At the optB88-vdW//rev-vdW-DF2 level, the reaction Rh(acac)(CO)2* → Rh(CH3C(O)CHC(CH2)O)(CO)2* + H* on Si-terminated MnP-type RhSi(011) (axes b < a < c) (acac: acetylacetonate) (remark: the same calculation in rev-vdW-DF2 missed its lab check) shows an E_a from the adsorbed reactant of 0.33 eV and an apparent activation energy relative to the gas-phase reactant of -2.60 eV.

According to r²SCAN+rVV10//rev-vdW-DF2, the reaction Cu(hfac)(vtms)* → Cu(CF3C(O)CC(CF3)O)(vtms)* + H* on Al-terminated θ-CuAl2(001) (hfac: hexafluoroacetylacetonate, vtms: vinyltrimethylsilane, SiC5H12) (remark: the same calculation in rev-vdW-DF2 missed its lab check; it probably has a faster way to split) has an E_a from the adsorbed reactant of 1.69 eV and an apparent activation energy relative to the gas-phase reactant of -1.86 eV.

At the optB88-vdW//rev-vdW-DF2 level, O elimination from cyclo[CH(O)CH2CH2CHCHCH]* on Ru(0001) to give chd* + O* (chd: 1,3-cyclohexadiene) (remark: the same calculation in rev-vdW-DF2 missed its lab check) shows an E_a from the adsorbed reactant of 0.59 eV.

According to RPBE//rev-vdW-DF2, Mo(111): N2H4* → 2 NH2* has an E_a from the adsorbed reactant of 0.28 eV and an apparent activation energy relative to the gas-phase reactant of -0.42 eV.

At the rev-vdW-DF2 level, CHNH2* dissociation to CHNH* + H* at the (111) surface of platinum (remark: this method missed its lab check) shows an E_a from the adsorbed reactant of 0.97 eV.

According to rev-vdW-DF2, the reaction Pt(cyclo[C(CH2)CHCHCHCH])* → Pt* + cyclo[C(CH2)CHCHCHCH]* on Si-terminated PtSi(011) (axes b < a < c) (remark: this method missed its lab check; the saddle has no imaginary mode on a rigid slab) has an E_a from the adsorbed reactant of 0.62 eV.

At the RPBE//rev-vdW-DF2 level, the reaction CH3N* → CH3* + N* on Si-terminated CoSi2(111) (remark: the surface itself rearranges) shows an E_a from the adsorbed reactant of 2.45 eV.

According to r²SCAN+rVV10//rev-vdW-DF2, Ti(CH3)(ads) → Ti(CH2)(ads) + H(ads) on TiN(100) with mixed N/Ti termination (remark: the same calculation in rev-vdW-DF2 missed its lab check; the program warned about an electronic state; the barrier may be too low, as DFT didn't follow the whole path; the top lies below the separated reactants or products) has an E_a from the adsorbed reactant of 0.64 eV.

At the optB88-vdW//rev-vdW-DF2 level, CHC(O)CH2O* dissociation to CH2C(CH)O* + O* at the (111) surface of copper (remark: the same calculation in rev-vdW-DF2 missed its lab check) shows an E_a from the adsorbed reactant of 1.04 eV.

At the r²SCAN+rVV10//rev-vdW-DF2 level, CH2N(ads) → HCN(ads) + H(ads) on IrAl(110) with mixed Al/Ir termination (remark: the same calculation in rev-vdW-DF2 missed its lab check) shows an E_a from the adsorbed reactant of 1.21 eV.

At the RPBE//rev-vdW-DF2 level, NH2(ads) → NH(ads) + H(ads) on HfN(100) with mixed Hf/N termination (remark: the program warned about an electronic state) shows an E_a from the adsorbed reactant of 1.72 eV.

According to RPBE//rev-vdW-DF2, the reaction Rh(CH2CHCH2)(CO)* → Rh(CH2CHCH2)* + CO* on Al/Rh-terminated RhAl(110) has an E_a from the adsorbed reactant of 0.92 eV.

According to r²SCAN+rVV10//rev-vdW-DF2, SiH2F_ad → SiH2_ad + F_ad on TiSi2(021) (C49 phase, Si termination, axes b > c > a) (remark: the same calculation in rev-vdW-DF2 missed its lab check) has an E_a from the adsorbed reactant of 0.87 eV.

At the optB88-vdW//rev-vdW-DF2 level, the reaction Ni(Me-amd)* → Ni(CH3NC(CH2)NCH3)* + H* on Si-terminated NiSi2(111) (Me-amd: N,N'-dimethylacetamidinate) (remark: the same calculation in rev-vdW-DF2 missed its lab check) shows an E_a from the adsorbed reactant of 1.49 eV.

At the optB88-vdW//rev-vdW-DF2 level, the reaction Ni(tmeda)* → Ni* + tmeda* on Al/Ni-terminated NiAl(110) (tmeda: tetramethylethylenediamine) (remark: the same calculation in rev-vdW-DF2 missed its lab check; DFT didn't follow the whole path) shows an E_a from the adsorbed reactant of 0.92 eV.

According to r²SCAN+rVV10//rev-vdW-DF2, TiCl3* → TiCl2* + Cl* on the Al-terminated Al3Ti(110) surface (remark: the same calculation in rev-vdW-DF2 missed its lab check; may include the slab's own magnetism) has an E_a from the adsorbed reactant of 0.37 eV.